First-principles data

compound	symmetry	system	functional	remark	result
NiCuAl3	R3m	(11-20) surface, 8.3 Å film	HISS	-	average DOS within approximately ±0.2 eV of the Fermi level 0.328 states/eV per atom
AlYMgGe2	P3m1, no. 156	-	DFT (LDA)	-	average DOS within approximately ±0.2 eV of the Fermi level 0.174 states/eV per atom
ZrWCoSi2	I-4m2	(100) surface, 3.7 Å film	BEEF-vdW	-	average DOS within approximately ±0.2 eV of the Fermi level 0.871 states/eV per atom; largest local magnetic moment (spin contribution) 0.001 μB
SnPd2Sc2	R-3m, no. 166	-	DFT (LDA)	-	average DOS within approximately ±0.2 eV of the Fermi level 0.254 states/eV per atom
Zn4AgLa5	-	(110)-cut slab, about 8 Å thick, with Au for the outermost Ag	DFT-HSE06	-	average DOS within approximately ±0.2 eV of the Fermi level 0.645 states/eV per atom
InPd2Mg3	P4/mmm, no. 123	(110)-oriented surface, 6.6 Å film	DFT-r2SCAN	-	average DOS within approximately ±0.2 eV of the Fermi level 0.281 states/eV per atom
ZrCoSi3	Cmmm	(100) surface, 3.8 Å film	DFT-PBEsol	-	average DOS within approximately ±0.2 eV of the Fermi level 0.774 states/eV per atom; spin polarization ratio near the Fermi energy -17.75 %; largest local magnetic moment (spin contribution) 0.522 μB
TiWNb2O8	Cmmm, no. 65	(100)-oriented surface, 3.4 Å film	DFT-r2SCAN	doubtful	average DOS within approximately ±0.2 eV of the Fermi level 0.506 states/eV per atom
Bi4Pt2Rh	C2/m, no. 12	-	MS1	-	average DOS within approximately ±0.2 eV of the Fermi level 0.483 states/eV per atom
AlAg3	C2/m, no. 12	(100)-oriented surface, 8.0 Å film	DFT-PBEsol	doubtful: the cells may differ in a second way, such as a distortion that only some of them made, so their differences needn't come from the stated change	average DOS within approximately ±0.2 eV of the Fermi level 0.343 states/eV per atom
Al2ZnPtY	I4mm, no. 107	-	TM	-	average DOS within approximately ±0.2 eV of the Fermi level 0.503 states/eV per atom
niobium gallium carbide	R-3m, no. 166	(11-20)-oriented surface, 6.2 Å film	r2SCAN+D3(BJ)-ATM	-	average DOS within approximately ±0.2 eV of the Fermi level 0.585 states/eV per atom
Bi4Sc5Se	-	(001)-cut slab, about 15 Å thick (on the ordered crystal's own axes), with Sb for the outermost Bi	optPBE-vdW	-	average DOS within approximately ±0.2 eV of the Fermi level 0.283 states/eV per atom
SnPd6Te2	I4mm, no. 107	(100)-oriented surface, 8.0 Å film	DFT-r2SCAN	-	average DOS within approximately ±0.2 eV of the Fermi level 0.563 states/eV per atom
RuNb8	-	(101)-cut slab, about 9 Å thick ({310} on the underlying cubic axes)	vdW-DF3-opt1	-	average DOS within approximately ±0.2 eV of the Fermi level 1.025 states/eV per atom
Ga4Nb2Ti	I4/mmm, no. 139	(101)-oriented surface, 8.4 Å film	DFT-HSE06	-	average DOS within approximately ±0.2 eV of the Fermi level 0.454 states/eV per atom